Ru4ZnP2 (I4/mmm) | DFT (r2SCAN) | net magnetization: 0.00 Bohr magnetons per atom
Ti13Pb3 (Pmm2) | DFT (r2SCAN) | cell volume per atom: 18.5 Å³/atom